Compound; Symmetry; Case; Functional; Remark; Surface energy [J/m2]
W₃Mo (100) surface; P4/nmm, #129; 9.4 Å film; EAM (force field); -; 2.9
HfIrCoIn (110) surface; F4̄3m, #216; 6.7 Å film; LDA; doubtful: it includes the strain energy of another functional's geometry; 1.9
MoRu3Ni2; Amm2; (010) surface, 6.7 Å film; GGA-PBEsol; -; 3.2
molybdenum phosphide (110) surface; I4₁md, #109; 6.8 Å film; BEEF-vdW; doubtful: it includes the strain energy of another functional's geometry; 2.0
LaRh₄Sn₆ (001) surface; I4̄2m, #121; 14.4 Å film; r²SCAN; -; 1.1
Nb₂Co₂In (101) surface; P4/mbm, #127; 4.2 Å film; MACE-MPA-0 (machine-learned potential); -; 2.0
SrCu2Se2; P-3m1; (11-20) surface, 10.3 Å film; HSE; -; 0.4
TlAsTe₂ (112̄0) surface; R3m, #160; 10.4 Å film; r²SCAN; -; 0.2
MgZnSi₂O₆ (110) surface; C2/c, #15; 12.9 Å film; GGA-PBEsol; -; 0.9
Pb₅SnS₄Se₂ (101̄0) surface; P3̄m1, #164; 3.6 Å film; r²SCAN; -; 0.5
NbCoB₂ (010) surface; Pnma, #62; 7.9 Å film; GGA-PBEsol; -; 3.6
TiCo₆Si₆ (101̄1) surface; P6/mmm, #191; 7.3 Å film; GGA-PBEsol; -; 2.4
HfV3C4; R-3m; (11-20) surface, 6.0 Å film; vdW-DF3-opt1; doubtful: it includes the strain energy of another functional's geometry; 3.3
ZrRh₂ (100) surface; Pnma, #62; 8.3 Å film; GGA-PBEsol; -; 2.3
V₅Al (100) surface; Cmmm, #65; 8.6 Å film; BEEF-vdW; doubtful: it includes the strain energy of another functional's geometry; 2.5
Sc₃O (101̄0) surface; R3̄c, #167; 8.1 Å film; r²SCAN; -; 1.3
BaAlSiF (100) surface; P4/nmm, #129; 4.2 Å film; r²SCAN; -; 0.8
LaNiSiN (100) surface; P4/nmm, #129; 5.7 Å film; HSE; doubtful: it includes the strain energy of another functional's geometry; 1.6
InGa2AlO6; C2/c; (100) surface, 9.3 Å film; vdW-DF2; doubtful: it includes the strain energy of another functional's geometry; 1.4
Ca₃PbH₂ (110) surface; Cmcm, #63; 20.8 Å film; GGA-PBEsol; -; 0.9
Ni₇Cu₂ (101̄0) surface; P6̄2m, #189; 17.6 Å film; r²SCAN; -; 1.9
La₃Sb₂S (101̄0) surface; P3̄m1, #164; 11.5 Å film; r²SCAN; -; 1.3
CuTeSe (001) surface; P2₁3, #198; 9.4 Å film; r²SCAN; -; 0.2
hafnium germanate (100) surface; P4/nbm, #125; 7.6 Å film; r²SCAN; -; 1.1
V₈Ir (100) surface; I4/mmm, #139; 4.4 Å film; HSE; doubtful: it includes the strain energy of another functional's geometry; 3.4
NiCu2Sn4; C2/m; (010) surface, 10.3 Å film; HSE; doubtful: it includes the strain energy of another functional's geometry; 0.9
AuAsO4; I-4; (100) surface, 15.1 Å film; HSE; -; 0.4
RbHgBr₃ (001) surface; C2/m, #12; 10.2 Å film; r²SCAN; -; 0.1
Hg2SnSiAs4; I-4; (100) surface, 9.0 Å film; HSE; doubtful: it includes the strain energy of another functional's geometry; 0.5
TaFeGe (010) surface; Pnma, #62; 7.6 Å film; GGA-PBEsol; -; 2.6
Mg₂CdTe₃ (010) surface; Cc, #9; 13.7 Å film; GGA-PBEsol; -; 0.3
IrPdCuGa (110) surface; F4̄3m, #216; 6.3 Å film; HSE; doubtful: it includes the strain energy of another functional's geometry; 1.8